Simulation summary

Within r2SCAN, a two-dimensional crystal of ordered HfSe0.75Te1.25 (under an in-plane biaxial strain of +1.5%) (remark: doubtful) is found to have an electron affinity (EA) of 4.71 eV.
InGaSeTe in R3m, #160 was studied in r²SCAN+D3(BJ), where its elastic stiffness coefficient c13 equals 10.43 GPa, its elastic stiffness coefficient c33 equals 29.18 GPa, its elastic stiffness coefficient c44 equals 8.77 GPa and its ν_VRH equals 0.250.
MgSc2O4 in Cmce, #64 was studied in HSE06, where its ΔEf equals -3.28 eV per atom.
Within r2SCAN, titanium nitride in P63/mmc, #194 is found to have a ΔEf of -1.75 eV per atom. Experimentally, TiN (Fm-3m) has a formation enthalpy of -334 kJ/mol.
SrCd3Ga2 in P6/mmm, #191 was studied in r2SCAN, where its ΔEf equals -0.20 eV per atom.
Within PBEsol, SrEuPd2As2 in Imm2, #44 is found to have a ΔEf of -1.02 eV per atom.
LaCoIn5 in P4/mmm, #123 was studied in TM, where its N(E) within ~0.2 eV of EF equals 0.398 states/eV per atom.
ScHf2As in Cmcm, #63 was studied in HSE06, where its N(E) within ~0.2 eV of EF equals 0.652 states/eV per atom.
Within r2SCAN, Rb2InBiI6 in Fm-3m, #225 is found to have a V/N of 49.3 Å^3/atom.
Within r2SCAN, FeCoPt2Ni2 in P-6m2, #187 (at a pressure of 4 GPa) is found to have a N(E) within ~0.2 eV of EF of 0.645 states/eV per atom, a degree of spin polarisation around EF of -57.11 % and a highest spin moment of any atom of 3.207 Bohr magnetons.
strontium orthoplumbate in I4/mmm, #139 was studied in r2SCAN, where its theoretical density equals 6.494 g cm⁻³, its mean nearest-neighbour (NN) spacing equals 2.197 Å, its unit cell dimension a equals 4.246 Å, its unit cell dimension c equals 12.66 Å and its mean distance between the lead site and the 6 closest atoms equals 2.130 Å.
Mo3Pt3Co2 in Pmm2, #25 was studied in MACE-MPA-0 (machine-learned potential), where its V/N equals 14.4 Å^3/atom.
Ac2HfN2S2 in I4/mmm, #139 was studied in r²SCAN+SOC, where its theoretical Eg (direct) equals 1.268 eV.
Within r²SCAN+rVV10, Sr2Pb4O4BrCl3 in P1, #1 is found to have a me* of 0.55 m₀.
Within vdW-DF3-opt1, Ni2GeS4 in Fd-3m, #227 (+3% biaxial strain in (001), no Poisson relaxation) is found to have a N(E) within ~0.4 eV of EF of 0.716 states/eV per atom, a ΔE vs. the undeformed cell of 16.59 meV/atom and a ⟨σ∥⟩ (tension positive) of 5.108 GPa.
Within HSE06+D3(BJ), C9H8INO2S in P-1, #2 is found to have a minimum optical phonon frequency ω_min at the Γ point (imaginary modes negative) of 35.35 1/cm.
Hf3ZrCN2 in R3m was studied in v2-sregTM (remark: doubtful: the cell's symmetry or starting geometry may have kept it from a lower structure), where its N(E) within ~0.2 eV of EF equals 0.547 states/eV per atom.
Within PBEsol, PdCoNi2B4 in Pm is found to have a ΔEf of -0.24 eV per atom.
Co3Sb in Pm-3m, #221 was studied in PET-OMat-S (machine-learned potential), where its V/N equals 12.7 Å^3/atom.
Within r2SCAN, La4Pb2O in I4/mmm (-3.6% uniaxial strain along [100]) is found to have a unit cell dimension c of 18.34 Å, a theoretical density of 7.787 g cm⁻³, a mean nearest-neighbour (NN) spacing of 2.904 Å, a smallest first-neighbour distance of lanthanum of 2.344 Å, a longest La–neighbour distance in the first coordination sphere of 4.070 Å and a mean strain normal to the load axis of 1.256 %.
Within r2SCAN, TaVCo2 in P21/m, #11 (at a pressure of 4 GPa) is found to have a V/N of 12.7 Å^3/atom.
HfVS3Te in P3m1 was studied in rev-vdW-DF2, where its ΔEf equals -1.18 eV per atom.
CaY3Ga8 in R3m, #160 was studied in PET-OMAD-S (machine-learned potential), where its elastic stiffness coefficient c44 equals 50.01 GPa, its ν_VRH equals 0.213, its speed of sound (longitudinal, polycrystalline) equals 4.604 km s⁻¹, its polycrystalline transverse sound velocity equals 2.781 km s⁻¹ and its elastic-constant Debye temperature TD equals 341.8 K.
Within HSE06, Mg4La4CdHg3In4 in P-43m, #215 is found to have a ν_VRH of 0.369, a speed of sound (longitudinal, polycrystalline) of 3.104 km s⁻¹, a polycrystalline transverse sound velocity of 1.413 km s⁻¹ and an elastic-constant Debye temperature TD of 159.4 K.